Calculated properties

Formula	Symmetry	Theory	Result
cubic perovskite KBiO₃	-	r2SCAN	current spin polarization P (majority minus minority) 0.00 %; ħω_p (minimum over directions) 2.52 eV; maximum directional plasma frequency ωp,max 2.52 eV; ρ0λ 34.7 10⁻¹⁶ Ω m²; product of bulk resistivity and mean free path along the most favourable axis 34.7 10⁻¹⁶ Ω m²; resistivity scaling figure of merit ρ0 × λ (worst axis) 34.7 10⁻¹⁶ Ω m²
RuAs	Pnma	r2SCAN	current spin polarization P (majority minus minority) 0.00 %; ħω_p (minimum over directions) 1.55 eV; maximum directional plasma frequency ωp,max 2.26 eV; ρ0λ 53.6 10⁻¹⁶ Ω m²; product of bulk resistivity and mean free path along the most favourable axis 44.3 10⁻¹⁶ Ω m²; resistivity scaling figure of merit ρ0 × λ (worst axis) 61.7 10⁻¹⁶ Ω m²
Cu3SiAsSe3	Pmn21	r2SCAN	current spin polarization P (majority minus minority) 0.00 %; ħω_p (minimum over directions) 1.68 eV; maximum directional plasma frequency ωp,max 3.10 eV; ρ0λ 25.0 10⁻¹⁶ Ω m²; product of bulk resistivity and mean free path along the most favourable axis 18.1 10⁻¹⁶ Ω m²; resistivity scaling figure of merit ρ0 × λ (worst axis) 58.8 10⁻¹⁶ Ω m²
Sc2NS	P63/mmc	r2SCAN	current spin polarization P (majority minus minority) 0.00 %; ħω_p (minimum over directions) 1.55 eV; maximum directional plasma frequency ωp,max 4.56 eV; ρ0λ 15.1 10⁻¹⁶ Ω m²; product of bulk resistivity and mean free path along the most favourable axis 10.7 10⁻¹⁶ Ω m²; resistivity scaling figure of merit ρ0 × λ (worst axis) 83.1 10⁻¹⁶ Ω m²
tetragonal LiBaTe₂	P4/nmm	r2SCAN+rVV10	current spin polarization P (majority minus minority) 0.00 %
rhombohedral Nb₂O₃F₃	R-3m	r2SCAN	current spin polarization P (majority minus minority) 0.00 %; ħω_p (minimum over directions) 2.82 eV; maximum directional plasma frequency ωp,max 3.70 eV; ρ0λ 19.8 10⁻¹⁶ Ω m²; product of bulk resistivity and mean free path along the most favourable axis 17.7 10⁻¹⁶ Ω m²; resistivity scaling figure of merit ρ0 × λ (worst axis) 25.9 10⁻¹⁶ Ω m²
trigonal Cd₂GaC	P-31m	r2SCAN	current spin polarization P (majority minus minority) 0.00 %; ħω_p (minimum over directions) 0.77 eV; maximum directional plasma frequency ωp,max 5.27 eV; ρ0λ 22.6 10⁻¹⁶ Ω m²; product of bulk resistivity and mean free path along the most favourable axis 15.4 10⁻¹⁶ Ω m²; resistivity scaling figure of merit ρ0 × λ (worst axis) 387.6 10⁻¹⁶ Ω m²
tetragonal Mo₂S	P4/nmm	r2SCAN	current spin polarization P (majority minus minority) 0.00 %; ħω_p (minimum over directions) 0.88 eV; maximum directional plasma frequency ωp,max 5.89 eV; ρ0λ 11.0 10⁻¹⁶ Ω m²; product of bulk resistivity and mean free path along the most favourable axis 7.5 10⁻¹⁶ Ω m²; resistivity scaling figure of merit ρ0 × λ (worst axis) 223.3 10⁻¹⁶ Ω m²
rhombohedral Lu₂CN	R-3m	r2SCAN	current spin polarization P (majority minus minority) -23 %; ħω_p (minimum over directions) 3.89 eV; maximum directional plasma frequency ωp,max 5.06 eV; ρ0λ 11.7 10⁻¹⁶ Ω m²; product of bulk resistivity and mean free path along the most favourable axis 10.1 10⁻¹⁶ Ω m²; resistivity scaling figure of merit ρ0 × λ (worst axis) 17.5 10⁻¹⁶ Ω m²
Cu2SeS	R3m	r2SCAN+rVV10	current spin polarization P (majority minus minority) 0.00 %; rms group velocity of electrons at the Fermi energy 4.61 10⁵ m/s; ħω_p (minimum over directions) 1.89 eV; ρ0λ 17.3 10⁻¹⁶ Ω m²; product of bulk resistivity and mean free path along the most favourable axis 12.8 10⁻¹⁶ Ω m²; resistivity scaling figure of merit ρ0 × λ (worst axis) 58.0 10⁻¹⁶ Ω m²
L12 ScGa3	Pm-3m	r2SCAN	current spin polarization P (majority minus minority) 0.00 %; ħω_p (minimum over directions) 7.16 eV; maximum directional plasma frequency ωp,max 7.16 eV; ρ0λ 9.3 10⁻¹⁶ Ω m²; product of bulk resistivity and mean free path along the most favourable axis 9.3 10⁻¹⁶ Ω m²; resistivity scaling figure of merit ρ0 × λ (worst axis) 9.3 10⁻¹⁶ Ω m²
orthorhombic PtGe₂	Pnnm	r2SCAN	current spin polarization P (majority minus minority) 0.00 %; ħω_p (minimum over directions) 3.89 eV; maximum directional plasma frequency ωp,max 5.15 eV; ρ0λ 16.9 10⁻¹⁶ Ω m²; product of bulk resistivity and mean free path along the most favourable axis 13.6 10⁻¹⁶ Ω m²; resistivity scaling figure of merit ρ0 × λ (worst axis) 19.7 10⁻¹⁶ Ω m²